hybrid DFT (HSE06) predicts that Cs2Mg2Zn6As3P3 in C2 (remark: doubtful: it includes the strain energy of another functional's geometry) has an energy of mixing from CsMgZn3As3 and CsMgZn3P3 in the Pmm2 structure of 2.712 meV/atom.